Task: estimate the transition-state theory on optB88-vdW//r²SCAN+rVV10 (no better than guessing on published processes) result for the initial uptake of tetrakis(ethylmethylamido)hafnium with no inhibitor on pristine TiC(100) against an amorphous SiO2 surface carrying 4.1 OH groups per nm² (at 10 Pa precursor) (remark: r2SCAN+rVV10 missed its lab check on sticking probabilities; first steps on ideal surfaces, not a film's selectivity; one patch of a glass that a learned potential made; the limits are for a further step that takes 1 s or no time; the slab has a lower form; this approach missed its lab check on selectivity; uptake on SiO2 may be too high; uptake on TiC(100) may be too high).
Answer: lower limit of log10 of the uptake rate on TiC(100) over that on SiO2 (250 °C) -2.0, lower limit of log10 of the uptake rate on TiC(100) over that on SiO2 (350 °C) -5.1, upper limit of log10 of the uptake rate on TiC(100) over that on SiO2 (250 °C) 0.0 and upper limit of log10 of the uptake rate on TiC(100) over that on SiO2 (350 °C) -0.1